With hybrid DFT (HSE06), we obtain for neutral V_Cr in Rb3CrH6 (Fm-3m, No. 225) (40 atoms per supercell) (remark: doubtful: the moment doesn't fit the electron count, so bands are partly filled on this k-mesh) a calculated widest gap near the Fermi level of 3.722 eV, a calculated gap between filled and empty levels of 0.000 eV, a net spin moment of the cell of 9.25 μB and a largest spin moment on one atom of 3.128 μB.
With DFT-PBEsol, we obtain for AgBS2 (R3c, No. 161) a calculated widest gap near the Fermi level of 1.895 eV and a calculated gap between filled and empty levels of 1.895 eV.